Crystal  Symmetry  System  Method  Remark  PAW-sphere p spin population of the atom [electrons]
sapphire (alumina)  -  Ge_Al–v_Al center, charge -1, spin 1/2, about C1 symmetry, nucleus: O with 3 Al at 1.77 to 1.84 Å, 2.7 Å from the atom with the most spin  HSE06  -  0.022
α-quartz silica  P3_221, No. 154  F_O–F_O center, charge +1, spin 1/2, about C1 symmetry, nucleus: O with 2 Si at 1.59 to 1.63 Å, 1.59 Å from the atom with the most spin, the higher in isotropic coupling's size of 2 such  HSE06  this charge is never the stable one  0.063